First-principles data

ZrTiO4 (P21/m), at 9 GPa / DFT (PBEsol) / CBM effective mass: 1.66 mₑ
L12 LaPd3 (Pm-3m), -3% biaxial strain in the (001) plane, other dimensions held / LDA (VWN) / average band velocity magnitude at E<sub>F</sub>: 7.665 10⁵ m/s
Cd3Mg3S5Se (Cm) / DFT (PBEsol) / hole effective mass (harmonic mean over directions): 0.466 mₑ
CdBe3S2Te2 (Cmm2) / r2SCAN meta-GGA / volume: 21.1 Å3/atom
GePt<sub>6</sub>Si<sub>2</sub> (P31m), (0001) in-plane biaxial strain of +0.75% / PET-MAD-S 1.6 (machine-learned potential) / volume: 15.2 Å3/atom
O<sub>5</sub>TaV (I4mm), under 6 GPa pressure / DFT (PBEsol) / a-axis length: 5.071 Å / lattice parameter c: 8.901 Å / mass density: 4.526 g/cc / mean nearest-neighbour (NN) spacing: 1.777 Å / shortest O–X distance (X in the first shell): 1.724 Å / longest center-to-vertex distance in the O coordination polyhedron: 1.907 Å
ReW<sub>7</sub> (C2/m) / SevenNet-0 (machine-learned potential) / minimum optical phonon frequency ω<sub>min</sub> at the Γ point (imaginary modes negative): 56.61 cm^-1
Lu<sub>4</sub>O<sub>12</sub>Ti<sub>3</sub> (R-3) / SevenNet-l3i5 (machine-learned potential) / enthalpy of formation: -3.35 eV/atom
As<sub>4</sub>Fe<sub>4</sub>KSr (C2/m), +0.5% [001] uniaxial strain / DFT-LDA / near-Fermi-level density of states (DOS, window half-width ≈ 0.2 eV): 0.786 states/eV per atom
magnesium metaphosphate (MgP<sub>2</sub>O<sub>6</sub>) (C2/c) / DFT (PBE) / volume: 11.8 Å3/atom
Bi₂FeAlO₆ (P4/mmm) / DFT (PBEsol) / a-axis length: 3.758 Å / lattice parameter c: 7.594 Å / mass density: 9.241 g/cc / mean nearest-neighbour (NN) spacing: 2.036 Å / shortest O–X distance (X in the first shell): 1.879 Å / longest center-to-vertex distance in the O coordination polyhedron: 1.911 Å
C<sub>2</sub>SiZr (P6<sub>3</sub>mc), (10-10) in-plane biaxial strain of -1% / PET-OMat-S (machine-learned potential) / volume: 13.4 Å3/atom